First-principles data

[rev-vdW-DF2] Nb_Ir defect 3.8 Å below the Ir(100) surface (remark: the real surface reconstructs, unlike this one): vertical position of Nb above the clean surface's outermost atoms = -3.77 Å, Nb offset from the lattice site = 0.00 Å, d_min(Nb–Ir) = 2.72 Å, Bader charge on Nb = 1.46 e, maximal displacement magnitude among host atoms = 0.06 Å